Calculated properties

According to r2SCAN, CuAu-I ordered InGaAs2 (P-4m2) (+3% uniaxial strain along [001], other dimensions held) (remark: doubtful: the differences between the cells may be largely numerical noise or rounding; without LO-TO splitting) has a maximum zone-center phonon frequency (no LO-TO splitting) of 231 cm⁻¹.

According to MACE-MPA-0 (machine-learned potential), rhombohedral RuNi2Ge4 (R-3m) has a volume per atom of 15.4 A^3/atom.

According to r2SCAN, triclinic Ga4AlAs2N3 (P1) (remark: doubtful) has a static relative permittivity of 13.1.

At the HSE06+BSE level, tetragonal K2TaSCl5 (I4mm) shows an electron–hole binding energy of the lowest direct excitonic state of 1.733 eV and an energy of the first bright exciton of 2.394 eV.

According to HSE06, orthorhombic Ca2SnO4 (Pbam) (ε_biax = -3% in the (001) plane) has a softest optical mode frequency at q = 0 (negative if unstable) of 112.5 cm⁻¹.

According to HSEsol, Sr2MnZnO2Se2 (Cm) has a highest spin magnetic moment among all atomic sites of 3.990 μB.

According to r2SCAN+D3(BJ), triclinic Ba4Cd (P-1) has a volume per atom of 52.1 A^3/atom.

At the rev-vdW-DF2 level, 1T-HfS2 (P-3m1) (+3.6% uniaxial strain along [1-100]) shows a volume per atom of 22.5 A^3/atom.